First-principles data

Crystal & System & Functional & Remark & C_Q(¹⁷O) [MHz] & η$_{Q}$ \\
\hline
low-density amorphous structure of InGaZnO$_{4}$ at 4.75 grams per cubic centimetre & O atom (bonded to 2 Ga and 1 Zn; 3.60 Å from the defect) at interstitial H (charge -1; as a hydroxyl; nearest metals Ga at 2.4 Å, Zn at 2.6 Å, In at 2.8 Å, Zn at 3.3 Å and Zn at 3.4 Å) & DFT-r2SCAN & such values missed their lab check; a learned potential made the glass; metals trap two of the electrons, and in HSE06 such forms are almost never as stable as charge +1; includes a lasting rearrangement of the glass; the sign means little, as η is near 1 & 4.48 & 0.98 \\